First-principles data

Task: estimate the optB86b-vdW result for Cd3PBrI2 (No. 6) (+0.75% uniaxial strain parallel to [010]).
Answer: calculated minimum direct band gap 1.256 eV

Task: estimate the LDA result for Na4Se3S (P3m1).
Answer: calculated minimum direct band gap 0.486 eV

Q: What does HSE06 give for MgPb3S2Se2 (R3m)?
A: The calculated minimum direct band gap is 1.012 eV and the hole eff. mass (directional harmonic avg.) is 0.190 m_0.

Q: What does DD-r2SCANH give for Ca2PbI6 (C2/m)?
A: The calculated minimum direct band gap is 4.705 eV.